First-principles data

vdW-DF3-opt1 gives Y$_{2}$AlBN$_{4}$ (No. 187) a density of states within about 0.2 eV of the Fermi level of 0.530 states/eV per atom.

rev-vdW-DF2 gives HfSnS4 (C2/m) a density of states within about 0.2 eV of the Fermi level of 0.096 states/eV per atom.

r²SCAN gives Co3Pt5 (P4/mmm) a density of states within about 0.2 eV of the Fermi level of 0.736 states/eV per atom, a spin polarisation near the Fermi level of -54.74 % and a largest spin moment on one atom of 2.223 μB.

AM05 gives NbVRu$_{3}$Pb$_{2}$ (No. 160) a density of states within about 0.2 eV of the Fermi level of 0.159 states/eV per atom.

r²SCAN predicts that RbLaAs (No. 44) has a density of states within about 0.2 eV of the Fermi level of 0.576 states/eV per atom.

revTPSS predicts that AuCuAs$_{2}$O$_{2}$Se$_{2}$ (No. 115) has a density of states within about 0.2 eV of the Fermi level of 0.123 states/eV per atom.

optPBE-vdW gives In$_{2}$S$_{2}$Te (No. 160) a density of states within about 0.2 eV of the Fermi level of 0.287 states/eV per atom.

GGA-PBEsol predicts that FeRh$_{2}$Al$_{4}$ (No. 139) has a density of states within about 0.2 eV of the Fermi level of 0.404 states/eV per atom, a shear modulus (Hill average) of 94.41 GPa, a Young's modulus (Hill average) of 239.1 GPa, an elastic constant C11 of 280.2 GPa, an elastic constant C12 of 112.5 GPa and an elastic constant C13 of 121.2 GPa.

rMS-RPBEl predicts that epsilon-Ag$_{3}$Sn (biaxially strained by +2% in the (100) plane) (remark: doubtful) has a density of states within about 0.2 eV of the Fermi level of 0.285 states/eV per atom.

r²SCAN predicts that MnPd$_{8}$ (No. 139) (biaxially strained by -1.5% in the (110) plane) has a density of states within about 0.2 eV of the Fermi level of 0.877 states/eV per atom, a spin polarisation near the Fermi level of -27.42 %, a largest spin moment on one atom of 4.244 μB, an energy relative to the unstrained cell of 3.829 meV/atom and a mean in-plane stress, positive in tension of -2.694 GPa.

vdW-DF3-opt2 predicts that GaSbSe$_{2}$Te (No. 156) has a density of states within about 0.2 eV of the Fermi level of 0.133 states/eV per atom.

SCAN predicts that Ni$_{2}$In$_{3}$ (No. 164) has a density of states within about 0.2 eV of the Fermi level of 0.307 states/eV per atom.

r²SCAN gives In$_{2}$S (No. 12) a density of states within about 0.2 eV of the Fermi level of 0.196 states/eV per atom.

WC predicts that Ba2Au2Zn (C2/m) (-1.6% biaxial strain in the (001) plane) has a density of states within about 0.2 eV of the Fermi level of 0.618 states/eV per atom.

LDA gives Cu3Au-type Pt$_{3}$In (+1.6% [110] uniaxial strain, lateral dimensions fixed) a density of states within about 0.2 eV of the Fermi level of 0.748 states/eV per atom, a mean Fermi velocity of 3.971 10⁵ m/s, an energy relative to the unstrained cell of 4.395 meV/atom and a uniaxial stress, positive in tension of 5.144 GPa.

GGA-PBEsol gives SrCoF$_{6}$ (No. 166) a density of states within about 0.2 eV of the Fermi level of 0.773 states/eV per atom, a spin polarisation near the Fermi level of -99.97 % and a largest spin moment on one atom of 0.734 μB.

BEEF-vdW predicts that ordered La$_{2}$In$_{0.5}$Ga$_{0.5}$N (No. 187) (with the lattice vectors of Sc$_{4}$InGaN$_{2}$) has a density of states within about 0.2 eV of the Fermi level of 0.817 states/eV per atom.

GGA-PBEsol gives PtCuPTe$_{2}$ (No. 36) (biaxially strained by +2% in the (100) plane) a density of states within about 0.2 eV of the Fermi level of 0.276 states/eV per atom, an energy relative to the unstrained cell of 8.139 meV/atom and a mean in-plane stress, positive in tension of 3.011 GPa.

mBEEF gives CoCuInSb (No. 10) (-0.8% uniaxial strain parallel to [010]) a density of states within about 0.2 eV of the Fermi level of 0.485 states/eV per atom.

r2SCAN+SOC predicts that PdCuGa$_{2}$ (No. 123) has a density of states within about 0.2 eV of the Fermi level of 0.286 states/eV per atom and a mean Fermi velocity of 8.831 10⁵ m/s.

LDA predicts that V$_{3}$Si$_{2}$C$_{2}$N$_{3}$ (No. 160) has a density of states within about 0.2 eV of the Fermi level of 0.562 states/eV per atom, a spin polarisation near the Fermi level of 7.88 % and a largest spin moment on one atom of 0.353 μB.

LDA predicts that Ba$_{2}$IrAu (No. 160) (remark: doubtful: the average over energy may be far from the value at the Fermi level itself, and can even change the other way) has a density of states within about 0.2 eV of the Fermi level of 0.725 states/eV per atom.

r²SCAN gives Re$_{3}$Ir (No. 221) (biaxially strained by -2% in the (001) plane) a density of states within about 0.2 eV of the Fermi level of 0.680 states/eV per atom, a mean Fermi velocity of 5.887 10⁵ m/s, an energy relative to the unstrained cell of 21.81 meV/atom and a mean in-plane stress, positive in tension of -12.70 GPa.

BEEF-vdW gives V6CrRu (Cmmm) (at 20 GPa) a density of states within about 0.2 eV of the Fermi level of 0.950 states/eV per atom.